Formula; Space group; Method; Result
RuCo5Cu2; P-6m2; DFT-PBEsol; "DOS near E_F (about ±0.2 eV) 0.943 states/eV per atom; spin polarisation near the Fermi level -43.42 %; largest local spin magnetic moment μ_spin 1.680 μB"
wolframite-type indium niobate; -; DFT-HSE06; "smallest first-neighbour distance of oxygen 1.872 Å; maximum first-shell bond length around oxygen 2.143 Å"
Ti6W5Ru; Immm; PET-OMat-S (machine-learned potential); incompressibility 183 GPa
Fe6Al2N; P4/mmm; DFT (LDA); total magnetic moment per atom 0.9 Bohr magnetons per atom